Computed values

We ran GGA-PBEsol on Ba2MoO4 (I4/mmm) and found that its lowest q = 0 optical phonon frequency ν_opt (minus sign if imaginary) is 93.02 cm⁻¹.

We ran SevenNet-l3i5 (machine-learned potential) on Zr4FePd (P4/mmm) (remark: without LO-TO splitting) and found that its maximum zone-center phonon frequency (no LO-TO splitting) is 201 cm⁻¹.

We ran HSE on Cd2Mg3ZnS2Se4 (P1) and found that its formation energy per atom is -1.1 eV per atom.

When AgSc2AsSe2 (I-4m2) is calculated with BEEF-vdW, the formation energy per atom is -1.0 eV per atom.

We ran PBEsol+DMFT on MnCo2Sn (Fm-3m) (-1.5% biaxial strain in the (001) plane) and found that its calculated band gap is 0.0 eV.

We ran revTPSS on fluorite-type AuIn2 (ε_[110] = -0.75%, uniaxial) and found that its DOS near E_F (about ±0.2 eV) is 0.338 states/eV per atom, its Fermi-surface average of v_F is 11.90 10⁵ m/s, its strain energy is 0.170 meV atom⁻¹ and its σ (uniaxial, tension positive) is -0.293 GPa.

We ran r²SCAN on SrScRu2Ge2 (P4mm) and found that its out-of-plane (c-axis) ρλ product is 30.68 10⁻¹⁶ Ω m².

When MgMoSe4 (C2/c) (biaxially strained by +1.5% in the (010) plane) is calculated with rVV10, the lowest q = 0 optical phonon frequency ν_opt (minus sign if imaginary) is -38.56 cm⁻¹.

When MgHgBeS3 (Imm2) (biaxially strained by -1.5% in the (001) plane) is calculated with GGA-PBEsol (remark: without LO-TO splitting), the maximum zone-center phonon frequency (no LO-TO splitting) is 540 cm⁻¹.

When ordered Ga0.5Al0.5Se0.5S0.5 (P3m1) is calculated with PBEsol+D3(BJ), the cell volume per atom is 22 Å^3/atom.

When cubic ReO3 (6 GPa) is calculated with r²SCAN, the lowest q = 0 optical phonon frequency ν_opt (minus sign if imaginary) is 374.1 cm⁻¹.

We ran GGA-PBEsol on Cs3TaO2S2 (Imm2) (1 GPa) and found that its cell volume per atom is 31 Å^3/atom.

When Ti2Sn (P6_3/mmc) is calculated with r2SCAN+SOC, the calculated band gap is 0.0 eV.

We ran EAM (force field) on Ti2CoAl3 (R-3m) (8 GPa) (remark: doubtful: it relaxed to a cell whose proportions differ from the given one's by over 8%; without LO-TO splitting) and found that its maximum zone-center phonon frequency (no LO-TO splitting) is 482 cm⁻¹.

When BeCdSi2As4 (I-4) is calculated with WC, the calculated band gap is 1.1 eV.

We ran LDA+SOC on WTi3N4 (Pmm2) and found that its DOS near E_F (about ±0.2 eV) is 0.729 states/eV per atom and its maximum atom-resolved spin moment is 0.000 μB.

When Zr3Ru2NbN6 (P3m1) is calculated with GGA-PBEsol, the single-crystal elastic constant C33 is 372.0 GPa, the single-crystal elastic constant C44 is 193.2 GPa, the ν (Hill average) is 0.273, the longitudinal sound velocity v_l (polycrystalline) is 7.750 km s⁻¹, the isotropic aggregate V_S is 4.329 km s⁻¹ and the Θ_D (elastic) is 651.7 K.

When HgCu4 (I4/m) is calculated with HISS, the DOS near E_F (about ±0.2 eV) is 0.213 states/eV per atom.

When Hg2SnPbAs4 (I-42m) is calculated with LDA (remark: without LO-TO splitting), the maximum zone-center phonon frequency (no LO-TO splitting) is 215 cm⁻¹.

When ordered Mg0.25Zn0.75O (P-43m) (ε_[001] = -3%, uniaxial) is calculated with r²SCAN, the strain energy is 1.847 meV atom⁻¹ and the σ (uniaxial, tension positive) is -1.540 GPa.

We ran HISS on Ag3BiS4 (I-42m) and found that its cell volume per atom is 25 Å^3/atom.

When cubic spinel Ge3N4 (ε_[111] = -1.5%, uniaxial) is calculated with HSE, the calculated E_g^dir is 3.378 eV.

When ordered Sn0.5Si1.5C3 (Cm) (10 GPa) is calculated with PET-OMat-S (machine-learned potential), the lowest q = 0 optical phonon frequency ν_opt (minus sign if imaginary) is 116.7 cm⁻¹.

When TaCoAl5 (P4/mmm) is calculated with HSE, the DOS near E_F (about ±0.2 eV) is 0.358 states/eV per atom, the Hill-averaged shear modulus G_H is 82.60 GPa, the Young's modulus E in the Hill approximation is 206.8 GPa, the single-crystal elastic constant C11 is 260.4 GPa, the single-crystal elastic constant C12 is 60.00 GPa and the single-crystal elastic constant C13 is 84.59 GPa.